Compound & Case & Method & Remark & Result \\
\hline
amorphous InGaZnO4 of low density (4.75 g/cm³) & O atom (neighbours Zn at 1.92 Å (which has 4 O), In at 2.04 Å (4 O), In at 2.11 Å (5 O); 3.0 Å from the defect) at an O vacancy (charge 0; the missing O was bonded to 2 In and 1 Ga; nearest metals Ga at 1.6 Å, In at 1.8 Å, In at 2.4 Å, Ga at 3.4 Å and In at 3.6 Å) & HSE06 ΔSCF on r²SCAN geometries & not checked against measurements; a learned potential made the glass & O 1s chemical shift in binding energy, referenced to the average of all O sites in the defect-free film -0.08 eV \\
amorphous SiO$_2$ bearing 4.1 silicon-bound CH$_3$ groups per square nanometer & O atom (in OH; bonded to H, and to Si of the surface; donating an H bond to O) of reacted H2O2 (split into OH (on Si) and CH4O (with CH3 from the slab, with no bond to the surface)), coverage 0.69 per nm² & HSE06 ΔSCF on r²SCAN+rVV10 geometries & not checked against measurements; one small patch, and a learned potential made the glass; other products may be lower & O 1s BE shift (ref. O bound to H and O in H$_2$O$_2$ gas) -3.95 eV \\
non-crystalline Al$_2$O$_3$ carrying 7.2 OH per nm² of surface & O atom (bonded to O and Al of the surface; accepting an H bond from O) of adsorbed atomic O, coverage 0.90 per nm² & PBEsol ΔSCF on r²SCAN+rVV10 geometries & not checked against measurements; one small patch, and a learned potential made the glass; the surface is metastable, as it has a lower form; at best metastable, as a reacted form is lower; a bond of the surface opens; less sure, as electrons probably drifted into a level that the hole pulls down & O 1s binding energy shift relative to O bonded to 2 H in gas-phase H$_2$O -2.45 eV \\
SiO2 on Si(001) under 1.5% biaxial tension & O atom (bonded to 2 Si at 1.63 to 1.64 Å with an angle of 133°; 2.5 Å from the defect's centre; 2.8 Å into the amorphous SiO2 from the interface) at an O vacancy (charge 0; 2.6 Å into the amorphous SiO2 from the interface) in a stack & HSE06 ΔSCF & atoms' shifts narrowly missed their lab check; one small model of the interface & O 1s binding energy shift relative to the average inside the defect-free amorphous SiO$_2$ -0.51 eV \\
amorphous Ga$_2$O$_3$ & O atom (neighbours Ga at 1.86 Å (which has 4 O), Ga at 1.89 Å (5 O), Ga at 1.94 Å (5 O)), defect-free, quenched sample 1 & LAK ΔSCF on r²SCAN geometries & not checked against measurements; a learned potential made the glass & O 1s chemical shift in binding energy, referenced to the average of all O sites in the defect-free film 0.39 eV \\